{"compound": "B12Ge2C", "space_group": "Cm", "method": "MACE-MPA-0 (machine-learned potential)", "volume [Å³ per atom]": 9}